Simulation summary

Within r2SCAN meta-GGA, Si_Al at the Σ3 (111)[1-10] STGB in CsCl-type RuAl (substitutional at the most compressed Al site, one solute per 0.62 nm²) (remark: not checked against measurements) is found to have an E_seg relative to a substitutional site in bulk RuAl (negative if bound) of 0.06 eV.